First-principles data

Crystal, Symmetry, Theory, Re(ε) at 633 nm, Dielectric loss factor ε″ at 633 nm wavelength
Nb12MoSn3, Pmmm, r2SCAN meta-GGA, -6.2, 28
Ta2FeCo, Amm2, r2SCAN meta-GGA, 7.5, 30
LaIrSi, P63/mmc, r2SCAN meta-GGA, -0.13, 13
CaMg4Ga, Pmma, r2SCAN meta-GGA, -20, 26
Sr2PdSi, Amm2, r2SCAN meta-GGA, -0.67, 11
Y3Mg9Rh2, Immm, r2SCAN meta-GGA, -9.5, 14
Pt4Sb, Imma, r2SCAN meta-GGA, -1.9, 33
Ca2PtSi2, P4/mbm, r2SCAN meta-GGA, 7.4, 12